Er3NiSn2 (Pnma, no. 62); r2SCAN+rVV10 (remark: 4f moments left out; the magnetic order is undecided); magnetic moment per atom 0.09 μ_B/atom
CaY5 (Cm, no. 8); LDA; magnetic moment per atom 0.00 μ_B/atom
CaGaP (Pnma, no. 62); r2SCAN; mass per unit volume 3.59 g/cm3; energy above the convex hull of competing phases 12 meV/atom; energy of cohesion 3.71 eV atom⁻¹; Fermi-level density of states 0.05 per eV per atom
Nb2PdAl3 (P63/mmc, no. 194); r2SCAN; atomic volume 15.6 Å3/atom
Ca4Sb2Te (I-42d, no. 122); derived from HSE06, and from the study of doping limits (r2SCAN+rVV10, against HSE06's band edges); separation of the n-type and p-type Fermi-level pinning energies 1.01 eV
Ba3Sc2O6 (I4/mmm); HSE06; theoretical min. direct gap 3.41 eV; theoretical energy gap including spin-orbit interaction 3.41 eV
CsZnScSe3 (Cmcm); HSE06; theoretical min. direct gap 2.66 eV; theoretical energy gap including spin-orbit interaction 2.49 eV
La4Ge3 (I-43d, no. 220), nonmagnetic calculation; r2SCAN; mass per unit volume 6.18 g/cm3; energy of cohesion 4.88 eV atom⁻¹; Fermi-level density of states 0.025 per eV per atom
Zr2PdSb3 (P-4m2, no. 115); LDA; compression modulus 118 GPa
SrMgO2 (Pnma, no. 62); HSE06; enthalpy of formation -2.68 eV atom⁻¹
stannite CuZn2GaSe4 (I-42m); the study of doping limits (r2SCAN+rVV10, against HSE06's band edges); n-type pinning energy below the CBM 0.65 eV; VBM-referenced Fermi energy at the hole-doping limit 0.23 eV; lower of the two doping limits, each measured into the gap from its band edge 0.23 eV
C8O4Se2 (Pnnm, no. 58); r2SCAN+rVV10; enthalpy of formation 0.00 eV atom⁻¹
PtAg2 (P-3m1, no. 164); r2SCAN; magnetic moment per atom 0.00 μ_B/atom
Sm2Si2O7 (P21/c); r2SCAN; G 55 GPa; modulus of elasticity in tension 142 GPa
RhAsS (P213, no. 198); r2SCAN+rVV10; atomic volume 16.2 Å3/atom
Yb2Te5O13 (P-1, no. 2); r2SCAN; enthalpy of formation -1.74 eV atom⁻¹